Task: estimate the r2SCAN+rVV10 result for BaAgAsS3 (space group C2/m).
Answer: n-type DOS effective mass 0.65 m0, effective density of states at the conduction band edge at room temperature 1.3e+19 per cm³, energy offset of the second conduction band from the first 0.35 eV, hole effective mass mh* 1.3 m0, m*_DOS,h 2.5 m0 and Nv at room temperature 1e+20 per cm³

Q: What does r2SCAN+rVV10 give for orthorhombic Ag2BiInS4 (space group Pmn21)?
A: The n-type DOS effective mass is 0.75 m0, the effective density of states at the conduction band edge at room temperature is 1.6e+19 per cm³, the energy offset of the second conduction band from the first is 0.00 eV, the hole effective mass mh* is 0.98 m0, the m*_DOS,h is 1.0 m0 and the Nv at room temperature is 2.6e+19 per cm³.

Task: estimate the r2SCAN result for monoclinic Rb3Pm2DyO6 (space group C2/m).
Answer: n-type DOS effective mass 1.3 m0, effective density of states at the conduction band edge at room temperature 3.7e+19 per cm³, energy offset of the second conduction band from the first 0.85 eV, hole effective mass mh* 2.8 m0, m*_DOS,h 8.4 m0 and Nv at room temperature 6.1e+20 per cm³

Task: estimate the r2SCAN+rVV10 result for Rb3HoTm2S6 (space group C2/m).
Answer: n-type DOS effective mass 1.3 m0, effective density of states at the conduction band edge at room temperature 3.7e+19 per cm³, energy offset of the second conduction band from the first 0.53 eV, hole effective mass mh* 0.88 m0, m*_DOS,h 1.7 m0 and Nv at room temperature 5.7e+19 per cm³

Q: What does r2SCAN+rVV10 give for C8H20S2Si2 (space group P-1)?
A: The n-type DOS effective mass is 7.2 m0, the effective density of states at the conduction band edge at room temperature is 4.8e+20 per cm³, the energy offset of the second conduction band from the first is 0.01 eV, the hole effective mass mh* is 7.3 m0, the m*_DOS,h is 6.1 m0 and the Nv at room temperature is 3.8e+20 per cm³.

Q: What does r2SCAN give for KBr2F11 (space group I4/mcm)?
A: The n-type DOS effective mass is 3.6 m0, the effective density of states at the conduction band edge at room temperature is 1.7e+20 per cm³, the energy offset of the second conduction band from the first is 0.13 eV, the hole effective mass mh* is 40 m0, the m*_DOS,h is 28 m0 and the Nv at room temperature is 3.7e+21 per cm³.

Q: What does r2SCAN+rVV10 give for Ra2SbI (space group R-3m)?
A: The n-type DOS effective mass is 1.0 m0, the effective density of states at the conduction band edge at room temperature is 2.6e+19 per cm³, the energy offset of the second conduction band from the first is 1.62 eV, the hole effective mass mh* is 3.0 m0, the m*_DOS,h is 9.3 m0 and the Nv at room temperature is 7.1e+20 per cm³.

Q: What does r2SCAN give for tetragonal GdZnAsO (space group P4/nmm)?
A: The n-type DOS effective mass is 0.40 m0, the effective density of states at the conduction band edge at room temperature is 6.3e+18 per cm³, the E(next same-spin CB) − E(lowest CB) is 0.19 eV, the hole effective mass mh* is 0.41 m0, the m*_DOS,h is 2.3 m0 and the Nv at room temperature is 8.5e+19 per cm³.